Calculated properties

Crystal; Case; Method; Remark; Fermi level above the 4H-SiC VBM at which charge states 0 and -2 have equal formation energy [eV]; Fermi level above the 4H-SiC VBM at which charge states -1 and -2 have equal formation energy [eV]
substitutional carbon defect (C_Si) near the SiO2-on-SiC interface (4H polytype, (1-100) plane); 2.8 Å into the 4H-SiC from interface 1, at a site bonded to 4 C; HISS; "one site in one model; one charge is only metastable; not converged with the cell's size; the same calculation in HSE06 missed its lab check"; 3.85; 3.87